Calculated properties

We ran PBEsol on HSE06 geometries on Al on Hf's site next to a vacancy of O in HfO2 (Pca21) (charge +2, spin 1/2, on the O site with 4 Hf at a mean 2.18 Å, about C1 symmetry, nucleus: O with 1 Al at 1.96 Å and 2 Hf at 2.05 to 2.17 Å, 2.38 Å from the atom with the most spin) (remark: the electron may be partly the host's own) and found that its isotropic hyperfine interaction with the oxygen-17 nucleus is -27.1 MHz, its ¹⁷O dipolar hyperfine coupling T (A∥ = a_iso + 2T) is -37.7 MHz, its eQV_zz/h at the ¹⁷O nucleus is -3.00 MHz and its spin-up minus spin-down electron count in the atom's Voronoi cell is 0.241 electrons.